Calculated properties

- Nd2MnO4 (Fmmm): r2SCAN meta-GGA (remark: doubtful: it includes the strain energy of another functional's geometry) E<sub>form</sub> -3.06 eV per atom
- GaAl<sub>2</sub>N<sub>3</sub> (Cm, no. 8), 44% unlike-species pairs, Cm ordering: PBE+D3 (remark: doubtful: it includes the strain energy of another functional's geometry) E<sub>form</sub> -1.09 eV per atom
- Rh<sub>2</sub>CdGe<sub>3</sub> (Fmm2, no. 42): DFT (PBE) E<sub>form</sub> -0.23 eV per atom
- B<sub>2</sub>Al<sub>2</sub>N<sub>3</sub>P (Pm, no. 6): MS2 (remark: doubtful: it includes the strain energy of another functional's geometry) E<sub>form</sub> -0.84 eV per atom
- KScTi<sub>2</sub>O<sub>6</sub> (Amm2, no. 38): LAK (remark: doubtful: it includes the strain energy of another functional's geometry) E<sub>form</sub> -3.23 eV per atom
- ordered AlAs<sub>0.5</sub>Sb<sub>0.5</sub> (Cm, no. 8), 61% unlike-species pairs, Cm ordering: r2SCAN meta-GGA (remark: doubtful: it includes the strain energy of another functional's geometry) E<sub>form</sub> -0.42 eV per atom
- LaPt<sub>2</sub>Si (R-3m, no. 166): DFT (PBE) E<sub>form</sub> -0.97 eV per atom
- FeNi (R-3m): DFT (PBEsol) E<sub>form</sub> 0.01 eV per atom
- NiGe (P2<sub>1</sub>3, no. 198): DFT-LDA (remark: doubtful: it includes the strain energy of another functional's geometry) E<sub>form</sub> -0.09 eV per atom
- PbCdSe2 (P3m1): PET-OMat-S (machine-learned potential) E<sub>form</sub> -0.49 eV per atom
- ScGaO<sub>3</sub> (Pnma, no. 62): DFT (PBE) E<sub>form</sub> -2.62 eV per atom
- Sr<sub>2</sub>TlAsI<sub>2</sub> (P-6m2, no. 187): PET-MAD-S 1.6 (machine-learned potential) E<sub>form</sub> -1.39 eV per atom